Compound  Symmetry  System  Functional  Remark  Isotropic hyperfine parameter a for ²⁷Al [MHz]  Axial part b of the aluminum-27 hyperfine interaction (A∥ = A_iso + 2b) [MHz]
wurtzite AlN  P63mc  Hg on Al's site, charge 0, spin 1/2, about C3v symmetry, nucleus: Al with 4 N at 1.89 to 1.92 Å, 7.17 Å from the atom with the most spin  r2SCAN on HSE06 geometries  the isotropic part lacks core polarization  5.40  1.09